Simulation summary

[r2SCAN+SOC] BaBi2 (space group P21/m): N(E) within ~0.2 eV of E_F = 0.243 states/eV per atom
[HSE12] LaPtPb2Si (space group I4mm), +1.2% uniaxial strain along [110]: N(E) within ~0.2 eV of E_F = 0.235 states/eV per atom
[WC] Ga (space group #225): N(E) within ~0.2 eV of E_F = 0.399 states/eV per atom, average electron speed at the Fermi level = 15.86 10⁵ m/s, energy per atom referenced to the Pa3̄ structure = -27.33 meV/atom
[HSE03] LaZnAl₂Ge (space group #107): N(E) within ~0.2 eV of E_F = 0.438 states/eV per atom
[WC] Ni₃Ag₂In (space group #5), P = 20 GPa: N(E) within ~0.2 eV of E_F = 0.684 states/eV per atom
[r2SCAN+SOC] CaIrO₃ (space group #182), P = 4 GPa: N(E) within ~0.2 eV of E_F = 0.341 states/eV per atom
[HISS+SOC] TaTiCo3Cu (space group R3m): N(E) within ~0.2 eV of E_F = 0.546 states/eV per atom
[rVV10+SOC] ErSeI (space group #59), +1% (001) biaxial strain, out-of-plane dimension fixed (remark: not the ground state): N(E) within ~0.2 eV of E_F = 1.129 states/eV per atom, maximum site-projected spin moment = 2.539 μB, maximum absolute local orbital moment = 1.849 μB
[BEEF-vdW] Lu₂RhCuGe₄ (space group #38), uniaxially strained by -3% along [010]: N(E) within ~0.2 eV of E_F = 0.298 states/eV per atom
[HISS] Ti2Cu3 (space group I4/mmm), +0.75% shear strain between [001] and [100]: N(E) within ~0.2 eV of E_F = 0.375 states/eV per atom, spin polarization P close to the Fermi level = -10.10 %, maximum site-projected spin moment = 0.797 μB
[GGA-PBEsol] Mo₂Au (space group #139), P = 10 GPa: N(E) within ~0.2 eV of E_F = 0.714 states/eV per atom, average electron speed at the Fermi level = 5.674 10⁵ m/s
[GGA-PBEsol] SrN (space group C2/m): N(E) within ~0.2 eV of E_F = 0.524 states/eV per atom
[GGA-PBEsol] Mo₃P₂ (space group #127): N(E) within ~0.2 eV of E_F = 0.787 states/eV per atom
[TM] NbSn₂Se₄Te₂ (space group #156): N(E) within ~0.2 eV of E_F = 0.417 states/eV per atom
[GGA-PBEsol] SnReS₄ (space group #12), at the lattice parameters of SnReSe₄: N(E) within ~0.2 eV of E_F = 0.709 states/eV per atom, spin polarization P close to the Fermi level = 38.96 %, maximum site-projected spin moment = 1.190 μB
[HSE] TaZn7 (space group Fm-3m), +3% uniaxial strain along [111], other dimensions held: N(E) within ~0.2 eV of E_F = 0.183 states/eV per atom